Calculated properties

C₁₂H₃₀N₄O₄ (P1̄) was studied in r2SCAN+rVV10, where its mean net atomic charge of C from Bader analysis equals 0.44 e, its mean net atomic charge of H from Bader analysis equals 0.17 e, its mean net atomic charge of O from Bader analysis equals -1.24 e and its mean net atomic charge of N from Bader analysis equals -1.34 e.

Within r2SCAN+U+rVV10, TlMnFeCl6 (P312) is found to have an energy offset ΔE to the next same-spin valence band of 0.34 eV.